Calculated properties

Compound, Symmetry, Case, Functional, Net spin on all the Hf atoms [electrons], Net spin on all the O atoms [electrons], Net spin on all the Sn atoms [electrons], Net spin on all the W atoms [electrons]
monoclinic HfO2, P21/c, "Sn on Hf's site next to W on Hf's site, charge -2, spin 1, about C1 symmetry", HSE06, 0.07, 0.44, 0.00, 1.49